DFT results

Compound & System & Theory & Remark & Result \\
\hline
(101)-oriented alpha-cristobalite SiO$_2$ with 4.9 Q3 Si-OH surface sites per nm² & band of the Si-O stretch of OH bonded to Si (the higher in wavenumber of 2 such; one mode per cell) at the reacting site after the step O-Ru(C5H5)(CO)2* + H2O → O-Ru(OH)(CO)2* + CpH (earlier: RuCpEt(CO)2 binds at O-H and loses Et as C2H6), 1.6 nm² per periodic cell & PBEsol & not checked against measurements; the product may have lower forms & infrared intensity I$_⊥$ (per cell, field perpendicular to the surface plane) 36 km/mol \\
Si(100)-(2×1) with coadsorbed OH and H (one pair per dimer, all OH along one edge of the dimer row) & band of the Si-O stretch of OH bonded to Si (mixed with the motion of the slab's own bonds; 4 modes per cell), 1.2 nm² per periodic cell & PBEsol & not checked against measurements & infrared intensity I$_⊥$ (per cell, field perpendicular to the surface plane) 250 km/mol \\
bare β-Si3N4(0001) & band of the antisymmetric deformation of CH3 bonded to Si (mixed with the umbrella of CH3 bonded to N; 5 modes per cell) at the reacting site after the step SiMe3(NMe2) → SiMe3* + NMe2*, 1.5 nm² cell & PBEsol & not checked against measurements; the product may have lower forms; rough, from few k-points & per-cell infrared absorption intensity summed over x and y in the surface plane 43 km/mol \\
Ru(0001) with 0.25 ML of O in hcp hollows, (2×2) & band of the C-H stretch of CH bonded to two C and Pt (4 modes per cell) at the reacting site after the step Pt(MeCp)Me3 → C9H15Pt* + H* (Pt(MeCp)Me3 dissociates at a C-H bond of the ring's methyl), 1.0 nm² per periodic cell & PBEsol & not checked against measurements; the product may have lower forms & infrared intensity I$_⊥$ (per cell, field perpendicular to the surface plane) 0.3 km/mol \\
a-InGaZnO$_4$ (6.9 OH/nm²) & band of the rock of CH2 bonded to C and N (mixed with the rock of CH3 bonded to C; the lower in wavenumber of 2 such; 2 modes per cell) at the reacting site before the step O-H* + O-SiH2(NEt2)* → (O)2SiH2* + HNEt2 (earlier: SiH2(NEt2)2 binds at O-H and loses NEt2 as HNEt2), 1.2 nm² per periodic cell & PBEsol & not checked against measurements; one small patch, and a learned potential made the glass; rough, from few k-points & per-cell infrared absorption intensity summed over x and y in the surface plane 12 km/mol \\